DFT results

tetragonal copper thallium sulfide (CuTlS2) (P-4m2, No. 115) | DFT (PBEsol) | calculated E_gap: 0.00 eV
monoclinic barium aluminum tin arsenide (Ba2AlSnAs) (P2_1/m, No. 11) | ωB97X | calculated E_gap: 4.41 eV
tetragonal Fe-Ni-Zn compound FeNi6Zn (P4/mmm, No. 123) | DFT (PBEsol) | calculated E_gap: 0.00 eV
orthorhombic Ta-Mn compound Ta5Mn (Cmmm, No. 65), -3% isotropic strain within the (001) plane | optB88-vdW | calculated E_gap: 0.00 eV
trigonal hafnium tin sulfide (HfSnS4) (P-3m1, No. 164) | MGGAC | calculated E_gap: 1.80 eV
orthorhombic Cu-Bi compound CuBi (Pmma, No. 51), (001) plane strained biaxially by +2%, remaining dimensions unchanged | r2SCAN+D3(BJ) | calculated E_gap: 0.00 eV; vs expt.: unstrained CuBi (NiAs type, P63/mmc): band gap 0 eV (a metal, no gap)
orthorhombic lead palladium oxide (Pb2Pd3O5) (Cmmm, No. 65), under 15 GPa | PBEsol+DMFT | calculated E_gap: 0.00 eV
cubic Y-Ru compound YRu (Pm-3m, No. 221), uniaxial [111] strain of -2.25%, laterally clamped | MN12-SX | calculated E_gap: 0.00 eV
tetragonal AgFLaSb (P4/nmm, No. 129) | HSE06 hybrid DFT | calculated E_gap: 0.20 eV
trigonal Ru-Rh-Al compound RuRh2Al3 (P-3m1, No. 164), at the lattice parameters of RuNi2Al3 | r2SCAN+rVV10 | calculated E_gap: 0.00 eV
CsInI3 (R-3), -1.5% biaxial strain in the (0001) plane | vdW-DF-C09 | calculated E_gap: 0.00 eV
tetragonal As2Ga5Sb3 (I-4m2, No. 119), uniaxially strained by +0.8% along [110] | GW (G0W0 from r2SCAN) | calculated E_gap: 0.91 eV
Lu2SeO5 (Aem2) | DD-RSH-CAM | calculated E_gap: 5.93 eV
trigonal As3Ga8P4Sb (P3m1, No. 156), uniaxially strained by +1% along [11-20] | r2SCAN meta-GGA | calculated E_gap: 0.00 eV
orthorhombic Fe-Co-Pt-Ni compound Fe3Co2Pt6Ni (Amm2, No. 38), under 4.5 GPa | DFT (PBEsol) | calculated E_gap: 0.00 eV
rhombohedral Cd2S3Se2Zn3 (R3m, No. 160), uniaxially strained by +1.6% along [0001] | PBE0 | calculated E_gap: 2.87 eV
Ti6ZnBi2 (P-62m), on the lattice of Zr6ZnBi2 | DFT (PBEsol) | calculated E_gap: 0.00 eV
W2TaSe6 (Cm), on the lattice of W2VSe6 | rev-vdW-DF2 | calculated E_gap: 0.00 eV
monoclinic BaGe2Se4Sr (P2/m, No. 10), at the lattice parameters of BaSrSn2Se4 | DD-PBE0 | calculated E_gap: 1.73 eV
rhombohedral C2CdFeO6 (R-3, No. 148), spins antiparallel between neighbouring (10-10) planes | HSE06 hybrid DFT | calculated E_gap: 3.39 eV
triclinic aluminum sulfide (AlS2) (P-1, No. 2) | DSH | calculated E_gap: 3.29 eV
higher manganese silicide Mn4Si7 | HSE06 hybrid DFT | calculated E_gap: 1.49 eV; vs expt.: band gap 0.6 eV (from intrinsic conduction above 500 C, compositions MnSi1.73 to MnSi1.75)
tetragonal As2GaIn4Sb3 (I-4m2, No. 119), uniaxial [100] strain of +3%, laterally clamped | HSE06 hybrid DFT | calculated E_gap: 0.00 eV
CaHfN2 (R-3m), P2/m order | HSE06 hybrid DFT | calculated E_gap: 1.49 eV